Calculated properties

With r2SCAN, we obtain for an YMg4Pd15(115) slab (P4/mmm) an electron work function of 4.41 eV.